Computed values

crystal	system	method	remark	XPS chemical shift of C 1s referenced to C bonded to 3 H and one N in TEMAHf vapor [eV]
(101)-oriented α-cristobalite SiO2 with a single-silanol surface concentration of 4.9 × 10¹⁴ cm⁻²	C atom (in C8H21HfN2O2; bonded to 3 H and N; one of 2 alike) of the adsorbed product of the step O-Hf(NEtMe)3* + glycol → O-Hf(NEtMe)2(OCH2CH2OH)* + HNEtMe (earlier: Hf(NEtMe)4 binds at O-H and loses NEtMe as HNEtMe), coverage 0.61 per nm²	HSE06 ΔSCF on r²SCAN+rVV10 geometries	not checked against measurements; the product may have lower forms	0.17